[scalar-relativistic r2SCAN] Fe + Tl system (two neutral atoms in free space), pair energy minus the sum of the isolated-atom energies, lowest state found (remark: not checked against measurements; lacks spin-orbit coupling, which matters here): interaction energy (1.6 Å apart) = 13.83 eV, interaction energy (1.8 Å apart) = 5.070 eV, interaction energy (2 Å apart) = 1.039 eV, interaction energy (2.2 Å apart) = -0.769 eV, interaction energy (2.4 Å apart) = -1.475 eV
[scalar-relativistic LDA] Mo + In system (two neutral atoms in free space), pair energy minus the sum of the isolated-atom energies, lowest state found (remark: not checked against measurements): interaction energy (0.35 Å apart) = 8177.8 eV, interaction energy (0.4 Å apart) = 5604.2 eV, interaction energy (0.45 Å apart) = 3994.2 eV, interaction energy (0.5 Å apart) = 2952.4 eV, interaction energy (0.6 Å apart) = 1695.2 eV, interaction energy (0.7 Å apart) = 989.7 eV